- the gas-phase reaction SeH(CF3) → Se + CHF3: transition-state theory on ωB97M-V (remark: not checked against measurements; the products need a change of spin) log10 of the high-pressure rate constant in s⁻¹ (200 °C) -15.9, log10 of the high-pressure rate constant in s⁻¹ (300 °C) -10.9, log10 of the high-pressure rate constant in s⁻¹ (400 °C) -7.3
- the gas-phase reaction Te(NMe2)2 → TeH(NMe2) + MeN=CH2: transition-state theory on r2SCAN-D4//PBE0-D3(BJ) (remark: not checked against measurements) log10 of the high-pressure rate constant in s⁻¹ (200 °C) -3.5, log10 of the high-pressure rate constant in s⁻¹ (300 °C) -0.4, log10 of the high-pressure rate constant in s⁻¹ (400 °C) 1.7
- gas-phase reaction SiH3(NH2) → SiH2 + NH3: transition-state theory on CCSD(T)//PBE0-D3(BJ) (remark: not checked against measurements) log10 of the high-pressure rate constant in s⁻¹ (200 °C) -20.7, log10 of the high-pressure rate constant in s⁻¹ (300 °C) -14.7, log10 of the high-pressure rate constant in s⁻¹ (400 °C) -10.6
- gas-phase reaction Si(OtBu)4 → Si(OH)(OtBu)3 + Me2C=CH2: transition-state theory on r2SCAN-D4//PBE0-D3(BJ) (remark: not checked against measurements) log10 of the high-pressure rate constant in s⁻¹ (200 °C) -8.8, log10 of the high-pressure rate constant in s⁻¹ (300 °C) -4.7, log10 of the high-pressure rate constant in s⁻¹ (400 °C) -1.8
- the gas-phase reaction SbH2(NEtMe) → SbH2(NHMe) + C2H4: transition-state theory on r2SCAN-D4//PBE0-D3(BJ) (remark: not checked against measurements) log10 of the high-pressure rate constant in s⁻¹ (200 °C) -13.6, log10 of the high-pressure rate constant in s⁻¹ (300 °C) -8.9, log10 of the high-pressure rate constant in s⁻¹ (400 °C) -5.6
- the gas-phase reaction BiH2(NiPr2) → BiH2(NHiPr) + propene: transition-state theory on ωB97M(2)//PBE0-D3(BJ) (remark: not checked against measurements) log10 of the high-pressure rate constant in s⁻¹ (200 °C) -14.5, log10 of the high-pressure rate constant in s⁻¹ (300 °C) -9.5, log10 of the high-pressure rate constant in s⁻¹ (400 °C) -6.0
- gas-phase reaction S(NEt2)2 → S(NHEt)(NEt2) + C2H4: transition-state theory on CCSD(T)//PBE0-D3(BJ) (remark: not checked against measurements) log10 of the high-pressure rate constant in s⁻¹ (200 °C) -17.7, log10 of the high-pressure rate constant in s⁻¹ (300 °C) -12.2, log10 of the high-pressure rate constant in s⁻¹ (400 °C) -8.4
- the gas-phase reaction Cd(NMe2)2 → CdH(NMe2) + MeN=CH2: transition-state theory on ωB97M(2)//PBE0-D3(BJ) (remark: not checked against measurements) log10 of the high-pressure rate constant in s⁻¹ (200 °C) -6.5, log10 of the high-pressure rate constant in s⁻¹ (300 °C) -3.1, log10 of the high-pressure rate constant in s⁻¹ (400 °C) -0.6
- gas-phase reaction InH2(NEtMe) → InH3 + MeN=CHMe: transition-state theory on ωB97M-V//PBE0-D3(BJ) (remark: not checked against measurements) log10 of the high-pressure rate constant in s⁻¹ (200 °C) -1.2, log10 of the high-pressure rate constant in s⁻¹ (300 °C) 1.3, log10 of the high-pressure rate constant in s⁻¹ (400 °C) 3.1
- gas-phase reaction SiCl3(NHiPr) → SiCl3(NH2) + propene: transition-state theory on ωB97M-V//PBE0-D3(BJ) (remark: not checked against measurements) log10 of the high-pressure rate constant in s⁻¹ (200 °C) -19.5, log10 of the high-pressure rate constant in s⁻¹ (300 °C) -13.7, log10 of the high-pressure rate constant in s⁻¹ (400 °C) -9.6
- gas-phase reaction WO2HF → WO2 + HF: transition-state theory on r2SCAN-D4//PBE0-D3(BJ) (remark: not checked against measurements; the saddle lies below the separated products; the program warned about an electronic state) log10 of the high-pressure rate constant in s⁻¹ (200 °C) -25.9, log10 of the high-pressure rate constant in s⁻¹ (300 °C) -18.4, log10 of the high-pressure rate constant in s⁻¹ (400 °C) -13.2
- gas-phase reaction SiH3(iPr) → SiH2 + C3H8: transition-state theory on ωB97M-V//PBE0-D3(BJ) (remark: not checked against measurements) log10 of the high-pressure rate constant in s⁻¹ (200 °C) -18.2, log10 of the high-pressure rate constant in s⁻¹ (300 °C) -12.6, log10 of the high-pressure rate constant in s⁻¹ (400 °C) -8.7
- the gas-phase reaction BH2(nPr) → BH + C3H8: transition-state theory on ωB97M(2)//PBE0-D3(BJ) (remark: not checked against measurements) log10 of the high-pressure rate constant in s⁻¹ (200 °C) -30.7, log10 of the high-pressure rate constant in s⁻¹ (300 °C) -23.0, log10 of the high-pressure rate constant in s⁻¹ (400 °C) -17.6
- gas-phase reaction Zr(NMe2)3(OMe) → ZrH(NMe2)3 + HCHO: transition-state theory on r2SCAN-D4//PBE0-D3(BJ) (remark: not checked against measurements; the saddle lies below the separated products) log10 of the high-pressure rate constant in s⁻¹ (200 °C) -13.4, log10 of the high-pressure rate constant in s⁻¹ (300 °C) -8.8, log10 of the high-pressure rate constant in s⁻¹ (400 °C) -5.4
- the gas-phase reaction Ta(vinyl)Cl4 → TaHCl4 + C2H2: transition-state theory on ωB97M-V//PBE0-D3(BJ) (remark: not checked against measurements; the saddle lies below the separated products) log10 of the high-pressure rate constant in s⁻¹ (200 °C) -5.2, log10 of the high-pressure rate constant in s⁻¹ (300 °C) -2.0, log10 of the high-pressure rate constant in s⁻¹ (400 °C) 0.3
- gas-phase reaction Hf(OMe)3(OiPr) → Hf(OH)(OMe)3 + propene: transition-state theory on r2SCAN-D4//PBE0-D3(BJ) (remark: not checked against measurements) log10 of the high-pressure rate constant in s⁻¹ (200 °C) -13.7, log10 of the high-pressure rate constant in s⁻¹ (300 °C) -8.9, log10 of the high-pressure rate constant in s⁻¹ (400 °C) -5.5
- gas-phase reaction SiMe3(tBu) → SiHMe3 + Me2C=CH2: transition-state theory on ωB97M-V//PBE0-D3(BJ) (remark: not checked against measurements) log10 of the high-pressure rate constant in s⁻¹ (200 °C) -28.4, log10 of the high-pressure rate constant in s⁻¹ (300 °C) -21.1, log10 of the high-pressure rate constant in s⁻¹ (400 °C) -16.0
- gas-phase reaction InCl2(OtBu) → InCl2(OH) + Me2C=CH2: transition-state theory on r2SCAN-D4//PBE0-D3(BJ) (remark: not checked against measurements) log10 of the high-pressure rate constant in s⁻¹ (200 °C) -8.8, log10 of the high-pressure rate constant in s⁻¹ (300 °C) -4.7, log10 of the high-pressure rate constant in s⁻¹ (400 °C) -1.9
- the gas-phase reaction InEt2(hmds) → InHEt(hmds) + C2H4, hmds: bis(trimethylsilyl)amido: transition-state theory on PBE0-D3(BJ) (remark: not checked against measurements) log10 of the high-pressure rate constant in s⁻¹ (200 °C) -6.9, log10 of the high-pressure rate constant in s⁻¹ (300 °C) -3.4, log10 of the high-pressure rate constant in s⁻¹ (400 °C) -0.9
- gas-phase reaction SnMe3(NEt2) → SnMe3(NHEt) + C2H4: transition-state theory on ωB97M(2)//PBE0-D3(BJ) (remark: not checked against measurements) log10 of the high-pressure rate constant in s⁻¹ (200 °C) -14.8, log10 of the high-pressure rate constant in s⁻¹ (300 °C) -9.9, log10 of the high-pressure rate constant in s⁻¹ (400 °C) -6.4
- gas-phase reaction SiMe3(OiPr) → SiHMe3 + Me2CO: transition-state theory on ωB97M(2)//PBE0-D3(BJ) (remark: not checked against measurements) log10 of the high-pressure rate constant in s⁻¹ (200 °C) -19.8, log10 of the high-pressure rate constant in s⁻¹ (300 °C) -14.1, log10 of the high-pressure rate constant in s⁻¹ (400 °C) -10.0
- gas-phase reaction AlH2(NEtMe) → AlH + HNEtMe: transition-state theory on r2SCAN-D4//PBE0-D3(BJ) (remark: not checked against measurements; the program warned about an electronic state) log10 of the high-pressure rate constant in s⁻¹ (200 °C) -15.6, log10 of the high-pressure rate constant in s⁻¹ (300 °C) -10.6, log10 of the high-pressure rate constant in s⁻¹ (400 °C) -7.0
- gas-phase reaction Zr(OtBu)4 → Zr(OH)(OtBu)3 + Me2C=CH2: transition-state theory on r2SCAN-D4//PBE0-D3(BJ) (remark: not checked against measurements) log10 of the high-pressure rate constant in s⁻¹ (200 °C) -12.7, log10 of the high-pressure rate constant in s⁻¹ (300 °C) -8.3, log10 of the high-pressure rate constant in s⁻¹ (400 °C) -5.1
- the gas-phase reaction CoHCl → Co + HCl: transition-state theory on CCSD(T)//PBE0-D3(BJ) (remark: not checked against measurements; a large T1 diagnostic) log10 of the high-pressure rate constant in s⁻¹ (200 °C) -11.5, log10 of the high-pressure rate constant in s⁻¹ (300 °C) -7.2, log10 of the high-pressure rate constant in s⁻¹ (400 °C) -4.1